Calculated properties

the wet-etch step in which OH⁻, with N(CH3)4⁺ present, breaks the Si-Si bond of SiHF-Si on an edge of a ten-atom silicon cluster terminated by H (cluster model of the (100) Si face), in aqueous solution (1 M pre-complexed etchant, +3 explicit H2O, associative route) was studied in PBE0-D3(BJ)/SMD//B3LYP-D4 (remark: this method missed its lab check; rough, as its top isn't a saddle), where its Gibbs free energy barrier at 25 °C (largest rise from the reactants or any preceding minimum) equals 30.1 kJ mol⁻¹ and its log10 of the reaction rate per bond in 1/s from the Eyring equation at 25 °C with the preassociated etchant complex at 1 M equals 7.5.